ordered Sr₀.₅Ba₀.₅TiO₃ (Amm2) by r2SCAN meta-GGA => ΔEf -3.4 eV per atom
WTiS2Te2 (P-6m2) by r2SCAN meta-GGA (remark: doubtful: it includes the strain energy of another functional's geometry) => ΔEf -0.7 eV per atom
Mn3Al2Ge4O14 (P321) by PBE+U => ΔEf -2.3 eV per atom
CaBa₃P₂O (P4/mmm) by r2SCAN meta-GGA (remark: doubtful: it includes the strain energy of another functional's geometry) => ΔEf -1.4 eV per atom